Computed values

DFT-r2SCAN predicts that CuIr₉V₂ (P4/mmm) has an unscreened plasma energy of the conduction electrons of 5.03 eV, a smallest eigenvalue of the unscreened plasma frequency tensor of 3.97 eV, a LSPR quality factor −ε′/ε″ (λ = 633 nm) of 0.29, an αs (opaque sample) of 28 %, a luminous transmittance of a 10 nm thick film of 8 % and a hyperbolic bandwidth of 0.00 eV.
DFT-HSE06 predicts that Au2Sb2Te (Cmc21) has a calculated E_gap of 0.00 eV.
r2SCAN+U predicts that Ni5Nb(PO4)6 (R3) has an average atomic basin volume of nickel from Bader analysis of 9.0 Å³, an average atomic basin volume of niobium from Bader analysis of 8.9 Å³, an average atomic basin volume of phosphorus from Bader analysis of 2.8 Å³ and an average atomic basin volume of oxygen from Bader analysis of 14.9 Å³.
DFT-r2SCAN gives Cu₂Ni₃Ba (P6/mmm) a heat of formation of 0.08 eV per atom.
DFT-r2SCAN gives Ta₅Hf (Cmmm) (remark: metallic, and in good metals electrons carry most of the heat) a B/G ratio of 3.04, a longitudinal speed of sound of 4.00 km s⁻¹, a shear wave velocity of 1.91 km s⁻¹, a Debye-averaged speed of sound of 2.15 km s⁻¹, a Debye temperature θD of 241 K and a minimum lattice contribution to the thermal conductivity of 0.62 W/mK.
DFT-r2SCAN predicts that Ta₂TeSe₂ (P2₁/m) has a shortest Ta–Se bond length of 2.54 Å and a shortest Ta–Te bond length of 2.89 Å.
r2SCAN+rVV10 gives InBiNa₂Br₆ (R3) a 6s-projected electron count per Bi site in the occupied bands of 2.0, a VBM-referenced center of mass of the occupied Bi 6s partial DOS of -10.32 eV, a 6p-projected electron count per Bi site in the occupied bands of 2.0, a 5s-projected electron count per In site in the occupied bands of 1.9, a VBM-referenced center of mass of the occupied In 5s partial DOS of -2.32 eV and a 5p-projected electron count per In site in the occupied bands of 0.8.
DFT-r2SCAN gives Zn₄Rh₅Sc (P4/mmm) a shortest Rh–Zn bond length of 2.59 Å and a shortest Sc–Rh bond length of 2.70 Å.